{"formula": "Cs2SbCl4F2", "sg": "P-1", "xc": "r2SCAN+rVV10 shifted to the HSE06 gap", "computed onset above band gap [eV]": 0.05, "onset of direct absorption at 10 per μm [eV]": 1.15, "direct absorption at 589 nm [per μm]": 0.00, "efficiency of an ideal solar cell 0.5 μm thick by direct absorption [%]": 7.5}
{"formula": "SnP7 (tin phosphide)", "sg": "P21/c, No. 14", "xc": "r2SCAN shifted to the HSE06 gap", "computed onset above band gap [eV]": 0.58, "onset of direct absorption at 10 per μm [eV]": 1.84, "direct absorption at 589 nm [per μm]": 14, "efficiency of an ideal solar cell 0.5 μm thick by direct absorption [%]": 18.4}
{"formula": "Mn2FeTa6O18 (manganese iron tantalum oxide)", "sg": "C2/m, No. 12", "xc": "r2SCAN+U shifted to the HSE06 gap", "computed onset above band gap [eV]": 0.35, "onset of direct absorption at 10 per μm [eV]": 3.48, "direct absorption at 589 nm [per μm]": 0.00, "efficiency of an ideal solar cell 0.5 μm thick by direct absorption [%]": 4.0}
{"formula": "LiFe2I2Br6", "sg": "P-1, No. 2", "xc": "r2SCAN+U+rVV10 shifted to the HSE06 gap", "computed onset above band gap [eV]": 0.36, "onset of direct absorption at 10 per μm [eV]": 2.29, "direct absorption at 589 nm [per μm]": 4.2, "efficiency of an ideal solar cell 0.5 μm thick by direct absorption [%]": 21.5}
{"formula": "SrCaMnTiO6", "sg": "Pma2, No. 28", "xc": "r2SCAN+U shifted to the HSE06 gap", "computed onset above band gap [eV]": 0.36, "onset of direct absorption at 10 per μm [eV]": 2.86, "direct absorption at 589 nm [per μm]": 0.030, "efficiency of an ideal solar cell 0.5 μm thick by direct absorption [%]": 12.2}
{"formula": "Sr5PbTe6 (strontium lead telluride)", "sg": "C2/m, No. 12", "xc": "r2SCAN shifted to the HSE06 gap with spin–orbit coupling", "computed onset above band gap [eV]": 0.23, "onset of direct absorption at 10 per μm [eV]": 2.92, "direct absorption at 589 nm [per μm]": 0.00, "efficiency of an ideal solar cell 0.5 μm thick by direct absorption [%]": 7.9}
{"formula": "CsNpCl6 (cesium neptunium chloride)", "sg": "R-3m, No. 166", "xc": "r2SCAN+rVV10 shifted to the HSE06 gap", "computed onset above band gap [eV]": 0.73, "onset of direct absorption at 10 per μm [eV]": 3.64, "direct absorption at 589 nm [per μm]": 0.00, "efficiency of an ideal solar cell 0.5 μm thick by direct absorption [%]": 3.2}
{"formula": "Nd2OsO5 (neodymium osmium oxide)", "sg": "I4/m, No. 87", "xc": "r2SCAN shifted to the HSE06 gap", "remark": "4f levels left out", "computed onset above band gap [eV]": 0.15, "onset of direct absorption at 10 per μm [eV]": 2.38, "direct absorption at 589 nm [per μm]": 1.8, "efficiency of an ideal solar cell 0.5 μm thick by direct absorption [%]": 16.3}
{"formula": "InAlSeS2", "sg": "Cmc21", "xc": "r2SCAN+rVV10 shifted to the HSE06 gap", "computed onset above band gap [eV]": 0.24, "onset of direct absorption at 10 per μm [eV]": 3.33, "direct absorption at 589 nm [per μm]": 0.00, "efficiency of an ideal solar cell 0.5 μm thick by direct absorption [%]": 7.0}
{"formula": "CuNpCl6 (copper neptunium chloride)", "sg": "C2/m, No. 12", "xc": "r2SCAN+rVV10 shifted to the HSE06 gap", "computed onset above band gap [eV]": 0.03, "onset of direct absorption at 10 per μm [eV]": 2.54, "direct absorption at 589 nm [per μm]": 0.00, "efficiency of an ideal solar cell 0.5 μm thick by direct absorption [%]": 7.4}
{"formula": "Ca3GaAs3 (calcium gallium arsenide)", "sg": "P63/m, No. 176", "xc": "r2SCAN+rVV10 shifted to the HSE06 gap", "computed onset above band gap [eV]": 0.46, "onset of direct absorption at 10 per μm [eV]": 2.25, "direct absorption at 589 nm [per μm]": 0.00, "efficiency of an ideal solar cell 0.5 μm thick by direct absorption [%]": 13.6}
{"formula": "K6GaP5 (potassium gallium phosphide)", "sg": "Pmmn, No. 59", "xc": "r2SCAN+rVV10 shifted to the HSE06 gap", "computed onset above band gap [eV]": 0.69, "onset of direct absorption at 10 per μm [eV]": 2.46, "direct absorption at 589 nm [per μm]": 3.0, "efficiency of an ideal solar cell 0.5 μm thick by direct absorption [%]": 12.0}
{"formula": "NaLiCoO3", "sg": "C2/c", "xc": "r2SCAN+U shifted to the HSE06 gap", "computed onset above band gap [eV]": 0.07, "onset of direct absorption at 10 per μm [eV]": 2.37, "direct absorption at 589 nm [per μm]": 0.00, "efficiency of an ideal solar cell 0.5 μm thick by direct absorption [%]": 15.0}
{"formula": "Sr2GdRuO6 (strontium gadolinium ruthenium oxide)", "sg": "I4/m, No. 87", "xc": "r2SCAN shifted to the HSE06 gap", "computed onset above band gap [eV]": 0.70, "onset of direct absorption at 10 per μm [eV]": 3.09, "direct absorption at 589 nm [per μm]": 0.00, "efficiency of an ideal solar cell 0.5 μm thick by direct absorption [%]": 5.4}
{"formula": "K2BiInBr6 (potassium bismuth indium bromide)", "sg": "R3, No. 146", "xc": "r2SCAN+rVV10 shifted to the HSE06 gap", "computed onset above band gap [eV]": 0.02, "onset of direct absorption at 10 per μm [eV]": 2.70, "direct absorption at 589 nm [per μm]": 0.00, "efficiency of an ideal solar cell 0.5 μm thick by direct absorption [%]": 17.5}
{"formula": "K2ReOBr5", "sg": "I4mm, No. 107", "xc": "r2SCAN+rVV10 shifted to the HSE06 gap", "computed onset above band gap [eV]": 0.42, "onset of direct absorption at 10 per μm [eV]": 3.32, "direct absorption at 589 nm [per μm]": 0.00, "efficiency of an ideal solar cell 0.5 μm thick by direct absorption [%]": 6.7}